At the PBE+D3(BJ) level, copper zinc oxide (CuZnO2) (P3m1, trigonal) shows a DOS within ~0.2 eV of E_F of 0.689 states/eV per atom and a Fermi-surface average of v_F of 2.081 10⁵ m/s.
At the RPBE level, Ba2Ni2OS2F2 (I4/mmm) shows a DOS within ~0.2 eV of E_F of 0.542 states/eV per atom, a near-E_F spin polarization of 28.73 % and a largest atomic spin magnetic moment of 0.802 μ_B.